Computed values

Crystal, Space group, System, Functional, Remark, d(Ir–Si) for the 4 closest Si atoms [angstrom], Radial force constant kr between Ir and each of its 4 nearest Si neighbours [eV/Å²]
zinc-blende GeSi, F-43m, "Ir on Ge's site, ordered model, neutral, 1 unpaired electron", HSE06, "from a small supercell, whose images affect the defect strongly", 2.31, 10.6